DFT results

[HSE06] trigonal WMoRu6 intermetallic (P-3m1, No. 164): calculated bandgap energy = 0.0 eV
[optB88-vdW] orthorhombic ZnInNO(010) (Pmc21, No. 26), 11.6 Å slab: calculated bandgap energy = 0.2 eV